{"formula": "La2PdSb2", "sg": "No. 186", "case": "neutral interstitial palladium, pure-element reservoirs, 40-atom supercell", "xc": "GGA-PBEsol", "formation energy E_f [eV]": -0.57}
{"formula": "HfMoCr4", "sg": "No. 216", "case": "neutral chromium vacancy defect, pure-element reservoirs, 24-atom supercell", "xc": "AM05", "remark": "doubtful: it includes the strain energy of another functional's geometry", "formation energy E_f [eV]": 2.83}
{"formula": "WMo3Se5Te3", "sg": "Pm", "case": "neutral Se vacancy (site 3 of 5), 24-atom cell, from the pure elements", "xc": "r²SCAN+rVV10", "formation energy E_f [eV]": 3.44}
{"formula": "Sc3Ir2Zn", "sg": "No. 123", "case": "neutral iridium on the zinc site, pure-element reservoirs, 24-atom supercell", "xc": "HSE06 hybrid DFT", "remark": "doubtful: it includes the strain energy of another functional's geometry", "formation energy E_f [eV]": -1.34}
{"formula": "Sc2FePt", "sg": "No. 225", "case": "neutral iron vacancy defect, pure-element reservoirs, 32-atom supercell", "xc": "MACE-MPA-0 (machine-learned potential)", "formation energy E_f [eV]": -0.14}
{"formula": "V13Pd3", "sg": "No. 38", "case": "neutral vanadium vacancy defect (site 3 of 7), supercell of 32 atoms, under palladium-rich conditions", "xc": "r2SCAN meta-GGA", "formation energy E_f [eV]": 2.84}
{"formula": "Pt5Se9Te", "sg": "No. 156", "case": "neutral selenium on the platinum site (site 3 of 5), pure-element reservoirs, 60-atom supercell", "xc": "rVV10", "formation energy E_f [eV]": 1.53}
{"formula": "PdCuSn4", "sg": "No. 69", "case": "neutral boron interstitial, pure-element reservoirs, 24-atom supercell", "xc": "r²SCAN+D3(BJ)-ATM", "remark": "doubtful", "formation energy E_f [eV]": 2.42}
{"formula": "LiRaFeF6", "sg": "No. 149", "case": "neutral fluorine vacancy defect, pure-element reservoirs, 27-atom supercell", "xc": "GGA-PBEsol", "formation energy E_f [eV]": 3.66}
{"formula": "PbFCl-type BaFI", "case": "neutral iodine vacancy defect, pure-element reservoirs, 24-atom supercell", "xc": "r2SCAN meta-GGA", "formation energy E_f [eV]": 3.96}
{"formula": "TaMn2Si", "sg": "No. 225", "case": "neutral tantalum vacancy defect, pure-element reservoirs, 32-atom supercell", "xc": "HSE06 hybrid DFT", "remark": "doubtful: it includes the strain energy of another functional's geometry", "formation energy E_f [eV]": -3.25}
{"formula": "PdAu4Ag5", "sg": "No. 123", "case": "neutral palladium on the gold site (site 2 of 2), pure-element reservoirs, 40-atom supercell", "xc": "GGA-PBEsol", "formation energy E_f [eV]": -0.18}
{"formula": "La8Ir3PdAu4", "sg": "No. 166", "case": "neutral lanthanum vacancy defect (next to 3 Au, 2 Ir and 1 Pd), pure-element reservoirs, 32-atom supercell", "xc": "GGA-PBEsol", "formation energy E_f [eV]": 2.62}
{"formula": "HfTaPd6", "sg": "No. 194", "case": "neutral palladium on the tantalum site, pure-element reservoirs, 48-atom supercell", "xc": "BLYP", "remark": "doubtful: it includes the strain energy of another functional's geometry", "formation energy E_f [eV]": 0.00}
{"formula": "In3N2P", "sg": "No. 156", "case": "neutral indium vacancy defect (site 6 of 6), pure-element reservoirs, 36-atom supercell", "xc": "r2SCAN meta-GGA", "formation energy E_f [eV]": 5.03}
{"formula": "Na2ScTlCl6", "sg": "R3", "case": "neutral Cl interstitial, 40-atom cell, from the pure elements", "xc": "HSE06 hybrid DFT", "remark": "doubtful: it includes the strain energy of another functional's geometry", "formation energy E_f [eV]": 0.90}